MgSnZn2O4 (space group Pmm2), neutral O vacancy (next to 2 Sn and 2 Zn), 32-atom cell by r2SCAN+D3(BJ) -> theoretical maximum gap around the Fermi energy 0.394 eV, theoretical electronic gap between occupied and empty levels 0.026 eV
tetragonal GaIrZr₄ (space group I422, No. 97), neutral Zr-on-Ir antisite (Zr_Ir), periodic cell with 24 atoms by rev-vdW-DF2 -> mean density of states in a window of roughly ±0.4 eV centred on EF 1.069 states/eV per atom
cubic Ag₃Pt (space group Pm3̄m, No. 221), Pd-for-Pt substitution (Pd_Pt), sublattice concentration 1/8 by rSCAN (remark: doubtful: it includes the strain energy of another functional's geometry) -> ΔE_sub -0.24 eV
monoclinic SnGeSb₃O₁₀ (space group C2, No. 5) by r2SCAN meta-GGA (remark: doubtful: the cell and its end members may not have kept one structure) -> ΔH_mix relative to Sn₂Sb₃O₁₀ (C2/m) and Ge₂Sb₃O₁₀ (C2/m) -1.076 meV/atom